GeS4Sc6 in Cmcm / r²SCAN / wavelength (dip in reflectance) 530 nm / reflectance (dip in reflectance) 34 %
CaNiCu2Ga4 in R-3m / r²SCAN / wavelength (dip in reflectance) 510 nm / reflectance (dip in reflectance) 47 %
Mg2Ag3Sn2 in Immm / r²SCAN / wavelength (dip in reflectance) 570 nm / reflectance (dip in reflectance) 55 %
BaAu2As2 in C2/m / r²SCAN / wavelength (dip in reflectance) 720 nm / reflectance (dip in reflectance) 34 %
Sr-Cu-Au compound Sr3Cu2Au4 in C2/m / r²SCAN / wavelength (dip in reflectance) 700 nm / reflectance (dip in reflectance) 44 %
strontium hafnium arsenide (SrHf3As4) in P63/mmc / r²SCAN / wavelength (dip in reflectance) 730 nm / reflectance (dip in reflectance) 29 %
YPdBC in P4/nmm / r²SCAN / wavelength (dip in reflectance) 670 nm / reflectance (dip in reflectance) 39 %
calcium palladium phosphide (CaPd2P2) in I4/mmm / r²SCAN / wavelength (dip in reflectance) 700 nm / reflectance (dip in reflectance) 39 %